Relaxed structures from a DFT study of an ordered monolayer of the thiol C12H26S (R-SH → RS* + ½ H2, R = dodecyl) on bare Ru(10-10)

They can include metastable forms, forms that only their symmetry keeps from distorting, and reference structures, such as a clean host or a free molecule. Many lattices were held, and may come from another functional. Learned potentials proposed many of the starting structures, and made any amorphous part.

A slab (12 C, 25 H, 16 Ru and 1 S atoms), relaxed in rev-vdW-DF2 with the first 8 atoms held:
54
Lattice="-2.697 4.2518 0 -2.697 -4.2518 0 0 0 42" pbc="T T F"
Ru -2.697 -3.189 1
Ru -2.697 1.063 1
Ru -4.045 -1.063 1.779
Ru -1.349 -1.063 1.779
Ru -4.045 1.063 3.336
Ru -1.349 1.063 3.336
Ru -2.697 -1.063 4.114
Ru -2.697 3.189 4.114
Ru -2.683 -3.192 5.68
Ru -2.711 1.063 5.713
Ru -4.058 -1.08 6.494
Ru -1.362 -1.048 6.49
Ru -4.138 1.07 7.977
Ru -1.277 1.053 8.046
Ru -2.713 -0.971 8.814
Ru -2.696 3.091 8.807
S -2.368 1.051 10.097
H -2.348 -2.208 11.205
H -0.742 -0.209 11.291
C -1.293 0.703 11.586
C -3.031 -2.469 12.041
H -3.58 -1.546 12.307
H -2.014 0.441 12.379
H -4.41 0.329 12.934
H -3.181 2.516 13.058
C -2.236 -2.996 13.244
C -3.913 2.225 13.835
H -2.942 -3.303 14.039
H -1.726 -1.093 14.14
H -2.678 0.697 14.741
H -4.1 -1.386 14.896
C -3.18 1.638 15.041
C -2.151 2.581 15.66
H -3.919 1.345 15.811
H -2.65 3.523 15.957
H -0.944 1.04 16.582
H -2.347 -1.055 16.748
C -1.441 1.986 16.875
C -3.109 -1.329 17.503
H -2.193 1.704 17.636
H -3.605 -0.38 17.785
H -1.921 -2.868 18.451
H -0.622 -0.721 18.648
C -2.423 -1.921 18.733
C -1.408 -0.983 19.382
H -3.191 -2.202 19.478
H -1.907 -0.028 19.639
H -2.963 1.731 20.38
H -4.337 -0.36 20.584
C -3.458 2.686 20.638
C -2.445 3.627 21.288
H -1.551 -1.823 21.367
H -0.229 0.315 21.606
H -4.676 -1.08 22.176

A slab (12 C, 25 H, 16 Ru and 1 S atoms), relaxed in rev-vdW-DF2 with the first 8 atoms held:
54
Lattice="5.394 0 0 0 4.2518 0 0 0 42" pbc="T T F"
Ru 0 1.063 1
Ru 2.697 1.063 1
Ru 1.349 3.189 1.779
Ru 4.045 3.189 1.779
Ru 1.349 1.063 3.336
Ru 4.045 1.063 3.336
Ru 0 3.189 4.114
Ru 2.697 3.189 4.114
Ru 2.705 1.066 5.721
Ru 5.388 1.065 5.723
Ru 1.351 3.185 6.473
Ru 4.047 3.194 6.482
Ru 1.349 1.048 8.009
Ru 4.044 1.056 8.068
Ru 0.05 3.226 8.794
Ru 2.645 3.223 8.797
S 4.057 2.041 10.182
H 2.233 0.081 11.51
H 4.737 0.276 11.632
C 4.083 1.15 11.802
C 2.685 0.762 12.259
H 2.044 1.663 12.282
H 4.575 1.839 12.509
H 0.845 3.285 13.438
C 2.717 0.098 13.639
H 3.355 3.446 13.601
H 0.693 0.623 14.195
C 1.331 3.971 14.16
H 3.205 0.779 14.366
H 4.891 2.243 15.382
H 2.009 2.419 15.509
C 1.368 3.321 15.543
C 5.383 2.945 16.085
H 4.74 3.846 16.109
H 1.862 4.013 16.255
H 3.561 1.232 17.338
H 0.679 1.417 17.456
C 0.036 2.317 17.478
C 4.054 1.945 18.03
H 3.408 2.845 18.044
H 0.53 3.022 18.176
H 2.256 0.223 19.315
H 4.761 0.441 19.417
C 4.109 1.336 19.431
C 2.738 0.958 19.99
H 2.08 1.848 19.984
H 4.599 2.053 20.119
H 0.934 3.497 21.295
C 2.795 0.379 21.405
H 3.461 3.748 21.411
C 1.419 4.243 21.947
H 0.751 0.867 21.998
H 3.265 1.119 22.081
H 1.485 3.811 22.958

A slab (12 C, 25 H, 16 Ru and 1 S atoms), relaxed in rev-vdW-DF2 with the first 8 atoms held:
54
Lattice="-2.697 4.2518 0 -2.697 -4.2518 0 0 0 42" pbc="T T F"
Ru -2.697 -3.189 1
Ru -2.697 1.063 1
Ru -4.045 -1.063 1.779
Ru -1.349 -1.063 1.779
Ru -4.045 1.063 3.336
Ru -1.349 1.063 3.336
Ru -2.697 -1.063 4.114
Ru -2.697 3.189 4.114
Ru -2.697 -3.19 5.724
Ru -2.697 1.061 5.727
Ru -1.349 -1.065 6.445
Ru -4.046 -1.067 6.504
Ru -1.337 1.019 8.036
Ru -4.049 1.104 8.026
Ru -2.729 -1.05 8.773
Ru -2.665 3.167 8.772
S -4.044 -1.141 10.713
H -4.279 1.263 10.963
C -4.25 0.423 11.677
H -0.973 0.083 11.842
H -3.349 0.526 12.307
C -2.825 -3.918 12.514
H -3.045 -2.912 12.915
H -2.442 2.593 13.285
H -2.146 -1.182 13.713
C -2.748 3.587 13.668
C -1.377 -0.803 14.414
H -4.652 -0.348 14.374
H -1.728 0.199 14.733
H -3.592 1.548 15.329
H -3.359 -2.385 15.612
C -1.301 -1.719 15.634
C -2.649 -1.922 16.324
H -3.271 2.948 16.359
H -3.082 -0.934 16.579
H -4.799 0.502 17.347
H -1.894 0.719 17.55
C -2.564 -2.772 17.59
H -1.878 -2.287 18.312
C -1.223 1.244 18.256
H -1.705 2.221 18.459
H -0.639 -0.524 19.359
H -3.14 -0.352 19.529
C -1.129 0.45 19.559
C -2.483 0.207 20.223
H -3.158 -3.271 20.264
H -2.986 1.18 20.393
H -1.89 -1.521 21.379
H -4.423 -1.335 21.538
C -2.388 -0.547 21.55
C -3.75 -0.771 22.206
H -1.728 0.012 22.24
H -4.242 0.19 22.433
H -3.662 -1.334 23.148

A slab (24 C, 50 H, 40 Ru and 2 S atoms), relaxed in rev-vdW-DF2 with the first 20 atoms held:
116
Lattice="2.697 8.5036 0 -5.394 4.2518 0 0 0 42" pbc="T T F"
Ru 0 1.063 1
Ru -2.697 5.315 1
Ru 0 5.315 1
Ru -2.697 9.566 1
Ru 0 9.566 1
Ru -4.045 3.189 1.779
Ru -1.348 3.189 1.779
Ru -4.045 7.441 1.779
Ru -1.349 7.441 1.779
Ru 1.348 7.441 1.779
Ru -1.349 1.063 3.336
Ru -4.045 5.315 3.336
Ru -1.349 5.315 3.336
Ru 1.349 5.315 3.336
Ru -1.349 9.566 3.336
Ru -2.697 3.189 4.114
Ru 0 3.189 4.114
Ru -2.697 7.441 4.114
Ru 0 7.441 4.114
Ru -2.697 11.692 4.114
Ru 0 1.068 5.721
Ru -2.703 5.322 5.715
Ru -0.001 5.325 5.718
Ru -2.69 9.56 5.722
Ru 0.001 9.565 5.719
Ru -1.342 3.177 6.491
Ru -4.059 7.44 6.473
Ru -1.348 7.44 6.497
Ru 1.362 7.446 6.482
Ru -1.357 11.692 6.488
Ru -4.027 5.316 8.031
Ru -1.345 5.3 8.01
Ru 1.363 5.309 8.036
Ru -1.375 9.576 8.027
Ru 1.347 9.544 8.059
Ru -2.677 11.685 8.746
Ru -2.739 3.244 8.787
Ru 0.029 3.254 8.792
Ru -2.674 7.433 8.786
Ru -0.041 7.43 8.767
S -1.343 2.006 10.158
S -1.343 7.509 10.733
H -1.389 5.092 10.898
H -2.731 12.198 11.205
H 0.975 5.87 11.366
H -4.459 5.136 11.57
C -1.163 5.898 11.617
C -1.201 1.167 11.795
C 0.049 0.31 11.903
H 0.565 9.088 11.899
H 0.423 3.619 12.166
C 0.241 5.768 12.19
H -1.928 5.889 12.412
H -1.198 1.989 12.528
C 0.474 4.439 12.909
H 0.428 6.604 12.891
H -2.765 8.767 12.864
H -1.295 10.786 12.884
H -3.016 3.737 13.142
C -5.146 4.061 13.336
C -3.904 3.188 13.516
H -0.336 4.261 13.645
C -3.567 8.649 13.617
H -3.447 6.494 13.743
H 2.05 7.749 13.662
H -5.077 4.934 14.013
H -1.175 7.449 14.299
H -3.484 9.517 14.3
C -3.331 7.368 14.413
H 0.212 9.53 14.613
H -1.545 2.509 14.842
C -0.987 11.298 14.978
C -1.956 7.325 15.075
C -2.43 1.955 15.215
H -1.773 5.17 15.191
H -4.117 7.262 15.188
H -1.873 10.742 15.345
H -3.63 3.71 15.596
H -1.851 8.197 15.75
H 0.47 6.129 15.774
C -1.689 6.045 15.865
H 1.726 8.357 16.325
H -0.062 1.354 16.532
C -0.32 6.035 16.545
H -2.479 5.915 16.631
H -0.157 3.888 16.741
C 0.492 10.101 16.683
C -0.932 0.785 16.92
H -0.383 9.536 17.063
H -0.224 6.931 17.187
H -2.166 2.526 17.283
H -3.299 9.175 17.295
C -0.062 4.785 17.384
C 1.308 4.778 18.062
H -3.901 6.884 18.146
H -2.101 11.487 18.064
H -3.935 4.517 18.214
H -0.854 4.691 18.153
C 2.007 8.948 18.39
C -4.781 3.934 18.63
H 1.385 5.646 18.746
H -1.627 7.856 18.732
C -3.802 7.743 18.836
H 1.156 8.351 18.776
H -0.681 1.377 18.984
C -2.42 7.72 19.487
H 0.813 3.351 19.609
H -0.46 10.461 19.813
H -2.337 3.528 19.955
H -2.229 6.766 20.005
C -4.509 3.646 20.107
H -2.314 8.531 20.227
C -3.18 2.927 20.337
H -2.641 11.543 20.518
H -4.521 4.598 20.669
H -2.998 2.737 21.406

A slab (24 C, 50 H, 40 Ru and 2 S atoms), relaxed in rev-vdW-DF2 with the first 20 atoms held:
116
Lattice="2.697 8.5036 0 -5.394 4.2518 0 0 0 42" pbc="T T F"
Ru 0 1.063 1
Ru -2.697 5.315 1
Ru 0 5.315 1
Ru -2.697 9.566 1
Ru 0 9.566 1
Ru -4.045 3.189 1.779
Ru -1.348 3.189 1.779
Ru -4.045 7.441 1.779
Ru -1.349 7.441 1.779
Ru 1.348 7.441 1.779
Ru -1.349 1.063 3.336
Ru -4.045 5.315 3.336
Ru -1.349 5.315 3.336
Ru 1.349 5.315 3.336
Ru -1.349 9.566 3.336
Ru -2.697 3.189 4.114
Ru 0 3.189 4.114
Ru -2.697 7.441 4.114
Ru 0 7.441 4.114
Ru -2.697 11.692 4.114
Ru -0.001 1.07 5.704
Ru -2.683 5.324 5.695
Ru 0.001 5.322 5.723
Ru -2.702 9.551 5.72
Ru -0.001 9.562 5.709
Ru -4.049 3.207 6.483
Ru -1.353 3.185 6.489
Ru -4.05 7.432 6.49
Ru -1.354 7.444 6.51
Ru 1.356 7.439 6.467
Ru -3.99 5.327 8.033
Ru -1.343 5.293 8.043
Ru 1.331 5.305 8.043
Ru -1.371 9.604 8.029
Ru 1.269 9.56 8.008
Ru -2.695 3.182 8.738
Ru -0.018 3.178 8.807
Ru -0.034 7.415 8.769
Ru -2.654 7.503 8.808
Ru -2.71 11.688 8.757
S 0.139 1.025 9.955
S -1.283 7.684 10.74
H -1.263 5.28 11.085
H -2.962 3.752 11.161
H 1.085 6.043 11.43
H -1.78 11.383 11.493
C -4.62 5.03 11.69
C -1.043 6.146 11.734
C -3.852 3.728 11.835
H -4.007 5.921 11.902
H -0.13 0.794 12.319
C 0.378 6.072 12.282
H 0.411 3.934 12.56
H -1.779 6.187 12.557
H -1.532 2.532 12.795
H 0.606 6.994 12.856
H -2.657 9.013 12.974
H -0.176 9.905 13.048
C 0.586 4.844 13.169
C -3.397 3.497 13.279
C -2.415 2.335 13.433
H -2.921 4.418 13.668
C -3.411 9.032 13.785
H -1.589 11.823 13.913
H -0.174 4.829 13.976
H -3.427 6.896 14.119
H -3.222 9.959 14.365
H -0.023 1.313 14.499
H -1.066 7.711 14.493
C -3.218 7.82 14.695
H 1.403 8.602 14.726
C -1.976 2.153 14.887
C -0.918 1.072 15.102
H -1.579 3.117 15.265
C -1.821 7.728 15.305
H -3.973 7.842 15.506
H -0.165 10.433 15.511
H -1.838 5.586 15.621
H -1.615 8.647 15.889
H 0.518 6.377 16
H -3.933 4.356 16.176
C -1.632 6.507 16.204
H -2.487 11.639 16.454
C -0.5 0.929 16.566
C -4.816 4.123 16.801
C -0.234 6.416 16.814
H -0.129 1.908 16.93
H -2.388 6.525 17.014
H -0.262 4.284 17.17
H 1.308 9.2 17.183
H -0.02 7.345 17.378
H -3.289 9.355 17.517
C -0.045 5.212 17.735
H -2.428 3.174 17.87
H -0.984 10.473 18.194
C -4.381 4.018 18.262
C 1.357 5.122 18.336
C -3.305 2.962 18.511
H -4.002 5.002 18.6
H -0.794 5.252 18.551
H -4.063 7.24 18.643
H 1.567 6.041 18.917
H -2.565 12.306 18.896
H -1.671 8.003 19.001
C -3.835 8.15 19.229
H -0.901 1.993 19.617
C -2.424 8.049 19.806
C -2.857 2.892 19.971
H 0.509 9.32 19.963
H 0.82 3.92 20.051
C -1.803 1.816 20.225
H -2.461 3.881 20.274
H -2.304 7.15 20.431
H -2.187 8.926 20.43
H -1.042 11.214 20.613
H -1.496 1.789 21.282

A slab (24 C, 50 H, 40 Ru and 2 S atoms), relaxed in rev-vdW-DF2 with the first 20 atoms held:
116
Lattice="2.697 8.5036 0 -5.394 4.2518 0 0 0 42" pbc="T T F"
Ru 0 1.063 1
Ru -2.697 5.315 1
Ru 0 5.315 1
Ru -2.697 9.566 1
Ru 0 9.566 1
Ru -4.045 3.189 1.779
Ru -1.348 3.189 1.779
Ru -4.045 7.441 1.779
Ru -1.349 7.441 1.779
Ru 1.348 7.441 1.779
Ru -1.349 1.063 3.336
Ru -4.045 5.315 3.336
Ru -1.349 5.315 3.336
Ru 1.349 5.315 3.336
Ru -1.349 9.566 3.336
Ru -2.697 3.189 4.114
Ru 0 3.189 4.114
Ru -2.697 7.441 4.114
Ru 0 7.441 4.114
Ru -2.697 11.692 4.114
Ru 0.006 1.06 5.72
Ru -2.698 5.306 5.72
Ru -0.002 5.314 5.714
Ru -2.696 9.567 5.712
Ru 0.002 9.567 5.716
Ru -4.041 3.194 6.493
Ru -1.348 3.191 6.495
Ru -4.04 7.448 6.476
Ru -1.35 7.44 6.495
Ru 1.346 7.455 6.479
Ru -4.041 5.334 8.023
Ru 1.37 5.326 8.016
Ru -1.358 9.576 8.022
Ru -1.348 1.078 8.067
Ru -1.36 5.326 8.058
Ru -2.71 7.456 8.74
Ru -2.752 3.147 8.808
Ru 0.081 3.17 8.788
Ru -0.016 7.395 8.78
Ru -2.665 11.635 8.793
S -1.321 4.379 10.17
S 1.347 8.588 10.174
H -2.342 7.124 11.035
H -0.302 10.762 11.327
C -1.282 5.381 11.727
H -3.4 5.839 11.659
H -0.305 5.897 11.702
H -0.606 1.657 11.8
C -2.44 6.356 11.842
C 1.288 9.4 11.829
H -0.861 9.251 12.04
C -0.069 10.018 12.116
H -1.283 4.644 12.548
H 1.56 8.611 12.55
H -3.405 8.89 12.536
H -3.911 3.926 12.875
H 0.863 3.406 13.12
C -2.452 7.059 13.201
C -3.545 8.122 13.324
H -1.465 7.527 13.384
C -0.091 10.692 13.491
H -2.216 11.12 13.509
H -1.842 2.747 13.644
C -3.959 3.155 13.669
H -2.581 6.306 14.002
H 0.846 6.367 14.123
H -0.11 9.925 14.29
H 0.439 1.4 14.452
H -0.251 5.111 14.708
C -3.56 8.778 14.706
C 0.738 5.575 14.892
H -2.573 9.241 14.901
C -3.958 3.823 15.043
H 2.045 8.652 15.06
H -2.971 4.297 15.218
C -5.056 4.869 15.229
H -3.678 7.993 15.479
H -0.259 8.048 15.737
H -1.358 11.551 15.829
H -0.632 3.109 16.053
C 0.746 6.207 16.284
H -1.344 6.778 16.31
H 1.732 6.675 16.469
C -0.356 7.245 16.496
C 0.36 1.267 16.612
H -1.724 1.846 16.628
C -0.737 2.311 16.815
H -4.043 5.983 16.784
H 0.646 5.41 17.046
H -5.132 4.731 17.385
H -1.361 9.703 17.367
H -1.736 4.776 17.67
C -0.344 7.864 17.893
H -2.437 8.418 17.923
H 0.639 8.341 18.076
C -1.454 8.891 18.116
C -0.731 2.936 18.21
H -2.82 3.495 18.218
H 0.254 3.409 18.398
C -1.839 3.967 18.42
H -0.433 7.06 18.649
H -0.827 2.135 18.969
H -2.512 11.334 19.012
H -2.879 6.425 19.296
C -1.45 9.495 19.521
H 1.829 5.777 19.599
H -0.473 9.981 19.704
C -2.578 10.503 19.735
C -1.849 4.574 19.823
H -3.956 5.136 19.877
H -0.868 5.045 20.022
C -2.966 5.598 20.022
H -1.53 8.682 20.266
H -1.951 3.763 20.568
H -2.551 10.938 20.747
H -2.944 6.036 21.033
